Simulation summary

Task: estimate the r²SCAN result for BaNdSn2S6 (space group Pmc21).
Answer: nearest neighbours (Sn–S) 2.45 Å, nearest neighbours (Nd–S) 2.88 Å and nearest neighbours (Ba–S) 3.15 Å

Task: estimate the r²SCAN result for La<sub>2</sub>Ir<sub>3</sub>ZnAl<sub>4</sub> (space group P-4m2).
Answer: volume 19.1 Å³/atom

Q: What does r2SCAN+U give for GdMn2O5 (space group Pbam)?
A: The electrons per atom (filled shells, O 2p) is 5.0 and the band centre from the valence band top (filled shells, O 2p) is -3.07 eV.

Q: What does r²SCAN give for Ba2Pt3AuZn4 (space group P-4m2)?
A: The colour CIELAB (L*) is 79, the colour CIELAB (a*) is 3, the colour CIELAB (b*) is 4 and the colour CIELAB (C*) is 6.

Task: estimate the r²SCAN result for HgZnS2 (space group Pna21).
Answer: hole mass (along a) 0.87 m_e, hole mass (along b) 0.93 m_e and hole mass (along c) 1.4 m_e

Task: estimate the r²SCAN result for Rh<sub>5</sub>IrZn<sub>4</sub> (space group P4/mmm).
Answer: mean Bader charge (Rh) -0.35 e, mean Bader charge (Ir) -0.07 e and mean Bader charge (Zn) 0.45 e

Q: What does r²SCAN give for CaY<sub>4</sub>Cu<sub>5</sub> (space group P4/mmm)?
A: The formation energy is -0.18 eV/atom.

Q: What does HSE give for Ag<sub>5</sub>Br<sub>2</sub>F<sub>5</sub> (space group P-1)?
A: The theoretical band gap is 0.55 eV.